Calculated properties

Ni3RhSe8 (P-3m1)
functional: LDA
remark: doubtful: it includes the strain energy of another functional's geometry
formation energy from the elements: -0.29 eV per atom

Ga4N3P (R3m), (11-20) facet, 8.3 Å thin film
functional: HSE06
VBM depth below vacuum: 5.22 eV